Simulation summary

According to r2SCAN+rVV10, MgIn2Te2Se2 (C2) has a mass density of 4.98 g/cc, a signed distance to the hull of all other phases (positive above) of 41 meV atom⁻¹ and a cohesive energy per atom of 3.25 eV atom⁻¹.
According to r2SCAN+rVV10, the (213) surface plane of Ag2ZnGeTe4 (I-4) (remark: may be polar) has a γ_surf of 0.49 J/m2.
At the r²SCAN level, Ni3Si2 (P21/m) shows an E_f of -0.48 eV atom⁻¹. Experimentally, Ni3Si2 (Cmc21) has a formation enthalpy of -232.3 kJ/mol (298 K).
According to HSE06, Pb2ZrGeO6 (R3m) has a calculated minimum direct band gap of 3.88 eV.